Crystal; Symmetry; Functional; Calculated band gap [eV]
Cs2Mg3SnP4; Cm, no. 8; DFT-HSE06; 0.8
In12Ga4Ir2O15; Pnn2, no. 34; DFT-HSE06; 2.4
Cd2UO5; C2/c, no. 15; DFT-HSE06; 3.9
Pt7Sn8OsS8; P1, no. 1; DFT-HSE06; 0.4